an unsupported (112) nanosheet comprising 8 cationic layers of t-ZrO2 (P42/nmc) (indexed with a = 3.6 Å, b = 3.6 Å, c = 5.2 Å, coverage of 5 H2O per 37 Å² on each surface) was studied in LDA on r2SCAN+rVV10 geometries (remark: the same calculation in r2SCAN+rVV10 missed its lab check; it may have no barrier to the lower form; only metastable), where its surface energy (mean of both faces, relative to the crystal and free H2O at 0 K) equals -1.39 J m-2 and its energy of adsorption on the initially bare film, per H2O (negative when energetically favoured) equals -1.471 eV. a free-standing (112) film of 8 cation layers cut from tetragonal (P42/nmc) HfO2 (indexed on a 3.6 × 3.6 × 5.2 Å cell, with 1 H2O taken up on each face per 36 Å² cell) was studied in r2SCAN+rVV10 (remark: this method missed its lab check; it may have no barrier to the lower form; only metastable), where its surface energy (mean of both faces, relative to the crystal and free H2O at 0 K) equals 0.90 J m-2 and its energy of adsorption on the initially bare film, per H2O (negative when energetically favoured) equals -2.687 eV. Within HSE06 on r2SCAN+rVV10 geometries, a Pca2_1 Hf0.5Zr0.5O2 (111) slab in vacuum (2 cation layers) (P_s along c, interleaved Hf and Zr atomic layers, H⁺(ads) on the negative surface and OH⁻(ads) on the positive, 1 each per 45 Å² cell) (remark: not checked against measurements) is found to have a surface energy (mean of both faces, relative to the crystal and free H2O at 0 K) of 0.93 J m-2, an energy with respect to the bulk monoclinic (P21/c) phase and isolated H2O at 0 K of 728.3 meV per cation, an energy of the parent bulk crystal relative to the bulk monoclinic (P21/c) phase of 66.5 meV per cation and an E(products) − E(reactants) per pair of charges put on the faces when the bare slab takes up H2O of -1.423 eV.